Computed values

## ordered Ge0.25Si0.75 (space group P-4m2), vanadium-on-silicon substitution, an ordered alloy, on the 2g site with 2 Si + 2 Ge neighbours at a mean 2.38 Å
r2SCAN meta-GGA results
V–Si nearest-neighbour bond length for charge 0: 2.45 Å
V displacement from the ideal lattice site, charge state 0: 0.00 Å
V–Si nearest-neighbour bond length for charge -1: 2.44 Å
V displacement from the ideal lattice site, charge state -1: 0.01 Å

## zinc-blende GeSi (space group F-43m), vanadium (V, which isn't a vacancy) on Ge's site
r2SCAN meta-GGA results
remark: this charge state isn't settled
V–Si nearest-neighbour bond length for charge 0: 2.41 Å
V displacement from the ideal lattice site, charge state 0: 0.21 Å